* InCdLi$_2$ (F$\bar{4}$3m): r2SCAN bulk modulus B$_0$ 41 GPa
* La3FeO6 (Cmc21): r2SCAN bulk modulus B$_0$ 123 GPa
* pseudobrookite-type TiSc$_2$O$_5$: r2SCAN+U bulk modulus B$_0$ 176 GPa
* Al$_2$Zn$_2$Ag (R$\bar{3}$m): r2SCAN bulk modulus B$_0$ 97 GPa